First-principles data

## monoclinic silicon arsenide [C2/m, no. 12], vacancy on the As sublattice, Wyckoff 4i, at 0.35 0 0.95 in direct coordinates
r²SCAN+rVV10 with HSE06 band edges results
remark: further charges may be stable
unpaired electrons (charge +1): 0.00
unpaired electrons (charge 0): 1
unpaired electrons (charge -1): 0.00
unpaired electrons (charge -2): 1

## orthorhombic InAsS3 [Pnma, no. 62], Se dopant on an As site
r²SCAN+rVV10 with HSE06 band edges results
unpaired electrons (charge +1): 0.00
unpaired electrons (charge 0): 1
unpaired electrons (charge -1): 0.00